First-principles data

When Ag4Co3IrTe8 in R-3m (-3% biaxial strain in the (0001) plane, other dimensions held) is calculated with HSE06, the calculated E_gap is 0.00 eV.
We ran WC on BaCuO2 in Cmmm (-0.8% uniaxial strain along [010]) and found that its calculated E_gap is 0.00 eV.